First-principles data

According to BEEF-vdW, on RPBE's structures, a (10-14)-oriented Ni15O16 surface [#166] has a H adsorption energy (BEEF-vdW) of -0.71 eV, an O adsorption energy (BEEF-vdW) of 1.25 eV and an E_ads(H) − E_ads(O) (BEEF-vdW) of -1.95 eV.

According to r2SCAN+rVV10, Ag2S2SnTe [#33] (treated as non-magnetic) has a theoretical band gap Eg of 0.75 eV.

According to r2SCAN+rVV10, Mn2TiTe4 [C2/m] has a crystal elongation from the Wulff construction of 1.08, an equilibrium morphology flatness of 1.41, a surface area fraction of the dominant form on the equilibrium crystal shape of 40 %, an area-averaged γ of the equilibrium crystal shape (ECS) of 0.473 J/m², a formation energy at a particle size of 5 nm of -0.531 eV per atom and a Wulff crystal sphericity of 0.88.

According to DFT-r2SCAN, Er2Os [#62] has a r²SCAN ΔE_ads(H) of -0.895 eV.

At the DFT-r2SCAN level, a (1 1 0)-oriented Ag5F8La surface [#119] shows an E_surf of 0.36 J/m².

At the r2SCAN+rVV10 level, CoGa7In8Sb16 [#121] shows a bulk elastic modulus of 50 GPa.

At the DFT-r2SCAN level, NdMnIrSi2 [P4/nmm] shows a bulk elastic modulus of 115 GPa.

At the DFT-r2SCAN level, Ga15NiO48Si16 [#157] (remark: the magnetic order is undecided) shows a maximum magnetic moment on an individual atom of 1.71 Bohr magnetons, a volume magnetization μ0M of 0.04 T and an energy of the lowest non-ferromagnetic order relative to the ferromagnetic state of 0.0 meV per magnetic atom.